According to WC, Ni2Cu3Al3 [P4mm] (remark: doubtful: it includes the strain energy of another functional's geometry) has a heat of formation of -0.2 eV per atom.
At the rev-vdW-DF2 level, PbZnS₂ [P-6m2] shows a calculated band gap of 0.4 eV.
At the PBE+D3 level, AgHgAsS3 [Cc] (+1% biaxial strain in the (001) plane, other dimensions held) shows a m_e* of 0.52 m_e.
According to PBE, Hf₃SiO₈ [Cmmm] (ordered Pmmn structure) has a heat of formation of -3.3 eV per atom.
According to r²SCAN, Al₃B₅As₈ [P3m1] has an electronic density of states near the Fermi level (within about 0.4 eV) of 0.310 states/eV per atom.
According to PBEsol, wurtzite magnesium telluride (biaxial ε_∥ = -3%, (10-10) plane) has a hole effective mass m_h* harmonically averaged over directions of 0.428 m_e.
At the PBEsol level, Cd₄SSeTe₂ [Pm] (under 2 GPa) shows a softest optical mode frequency at q = 0 (negative if unstable) of 16.35 cm^-1.
According to mBJ, SnZrPb₂O₆ [P4mm] has a m_e* of 0.39 m_e.
According to PBEsol, In₃GaSc₂N₆ [Cm] has a d_min(In–first shell) of 2.250 Å and a maximum first-shell In–neighbour separation r_max of 2.433 Å.
At the MACE-MPA-0 (machine-learned potential) level, SnSiO₄ [C222₁] (in the GeSiO₄ lattice) shows an isotropic shear modulus μ (Hill approximation) of 14.43 GPa and an aggregate Young's modulus Y (VRH) of 33.34 GPa.
According to PBEsol, Sb2MnFeO6 [R3] (+3% uniaxial strain along [0001]) (remark: doubtful) has a net magnetization of 0.1 μB per atom.
At the AM05 level, GaAl4BN6 [P3m1] shows a m_e* of 0.32 m_e.